With DFT (r2SCAN), we obtain for an In atom (bonded to 5 O; 2.56 Å from the defect) at an O vacancy (charge +2; the missing O was bonded to 4 In; nearest metals In at 2.1 Å, In at 2.3 Å, In at 2.3 Å, In at 2.6 Å and Zn at 3.0 Å) in amorphous In-Zn mixed oxide with a molar In-to-Zn ratio of 1:1 (remark: not checked against measurements; a learned potential made the glass; without the cell's charged background, about 0.2 eV higher per unit of positive charge; with the core hole its sign may differ) an initial-state contribution to the In 1s binding energy shift from the average over In atoms in the defect-free film of 0.19 eV and an initial-state contribution to the In 1s binding energy shift, referenced to the same atom with no defect present of -0.12 eV.

With DFT (r2SCAN), we obtain for an In atom (bonded to 6 O; to 5 O without the defect; 3.48 Å from the defect) at an O vacancy (charge +2; the missing O was bonded to 1 In and 2 Ga; nearest metals Ga at 2.3 Å, Ga at 2.4 Å, In at 2.4 Å, Ga at 3.1 Å and Ga at 3.1 Å) in amorphous In-Ga mixed oxide with a molar In-to-Ga ratio of 2:1 (remark: not checked against measurements; a learned potential made the glass; the structure isn't a minimum in HSE06; includes a lasting rearrangement of the glass; without the cell's charged background, about 0.2 eV higher per unit of positive charge; with the core hole its sign may differ) an initial-state contribution to the In 1s binding energy shift from the average over In atoms in the defect-free film of 0.48 eV and an initial-state contribution to the In 1s binding energy shift, referenced to the same atom with no defect present of -0.11 eV.

With DFT (r2SCAN), we obtain for an In atom (with a share of the trapped electrons; neighbours O at 2.20, 2.30 and 2.45 Å; nearest metal Ga at 3.03 Å; 2.65 Å from the defect) at interstitial H (charge -1; as a hydroxyl; nearest metals Zn at 2.4 Å, In at 2.7 Å, In at 2.8 Å, Ga at 2.8 Å and Ga at 3.0 Å) in In-Ga-Zn oxide (amorphous, 1:3:2 metal atomic ratio) (remark: not checked against measurements; a learned potential made the glass; it may ionize in a larger cell; metals trap two of the electrons, and in HSE06 such forms are almost never as stable as charge +1; without the cell's charged background, about 0.2 eV higher per unit of positive charge; with the core hole its sign may differ) an initial-state contribution to the In 1s binding energy shift from the average over In atoms in the defect-free film of 0.09 eV and an initial-state contribution to the In 1s binding energy shift, referenced to the same atom with no defect present of 0.08 eV.

Calculations on an In atom (neighbours O at 2.03, 2.09, 2.11, 2.19 and 2.27 Å; nearest metal Zn at 3.07 Å) in amorphous InGaZnO4 (cooled at 3 K/ps) (defect-free, quenched sample 5) with DFT (r2SCAN) (remark: not checked against measurements; a learned potential made the glass) yield an initial-state contribution to the In 1s binding energy shift from the average over In atoms in the defect-free film of -0.19 eV.

Calculations on an In atom (bonded to 5 O; 3.18 Å from the defect) at interstitial H (charge +1; as a hydroxyl; nearest metals In at 2.6 Å, In at 2.8 Å, In at 2.9 Å, In at 3.2 Å and In at 3.3 Å) in amorphous In2O3 with DFT (r2SCAN) (remark: not checked against measurements; a learned potential made the glass; without the cell's charged background, about 0.2 eV higher per unit of positive charge; with the core hole its sign may differ) yield an initial-state contribution to the In 1s binding energy shift from the average over In atoms in the defect-free film of -0.04 eV and an initial-state contribution to the In 1s binding energy shift, referenced to the same atom with no defect present of 0.03 eV.

Calculations on an In atom (bonded to 5 O; 3.35 Å from the defect) at interstitial H (charge +1; as a hydroxyl; nearest metals In at 2.7 Å, In at 2.7 Å, In at 2.9 Å, Ga at 2.9 Å and In at 3.0 Å) in amorphous In-Ga mixed oxide with a molar In-to-Ga ratio of 1:1 with DFT (r2SCAN) (remark: not checked against measurements; a learned potential made the glass; without the cell's charged background, about 0.2 eV higher per unit of positive charge; with the core hole its sign may differ) yield an initial-state contribution to the In 1s binding energy shift from the average over In atoms in the defect-free film of -0.13 eV and an initial-state contribution to the In 1s binding energy shift, referenced to the same atom with no defect present of -0.04 eV.

With DFT (r2SCAN), we obtain for an In atom (with a share of the trapped electrons; neighbours O at 2.02, 2.12 and 2.19 Å; nearest metal Ga at 2.54 Å; 2.08 Å from the defect) at an O vacancy (charge 0; the missing O was bonded to 1 In and 2 Ga; nearest metals Ga at 1.4 Å, Ga at 2.0 Å, In at 2.1 Å, Ga at 3.4 Å and Ga at 3.4 Å) in amorphous In-Ga mixed oxide with a molar In-to-Ga ratio of 1:2 (remark: not checked against measurements; a learned potential made the glass; with the core hole its sign may differ) an initial-state contribution to the In 1s binding energy shift from the average over In atoms in the defect-free film of 0.04 eV and an initial-state contribution to the In 1s binding energy shift, referenced to the same atom with no defect present of 0.15 eV.

Calculations on an In atom (bonded to 7 O; to 6 O without the defect; 2.64 Å from the defect) at interstitial H (charge -1; as a hydroxyl; nearest metals Ga at 2.4 Å, In at 2.5 Å, In at 2.6 Å, Zn at 2.7 Å and In at 3.0 Å) in In-Ga-Zn oxide (amorphous, 2:1:1 metal atomic ratio) with DFT (r2SCAN) (remark: not checked against measurements; a learned potential made the glass; it may ionize in a larger cell; metals trap two of the electrons, and in HSE06 such forms are almost never as stable as charge +1; without the cell's charged background, about 0.2 eV higher per unit of positive charge; with the core hole its sign may differ) yield an initial-state contribution to the In 1s binding energy shift from the average over In atoms in the defect-free film of -0.11 eV and an initial-state contribution to the In 1s binding energy shift, referenced to the same atom with no defect present of -0.17 eV.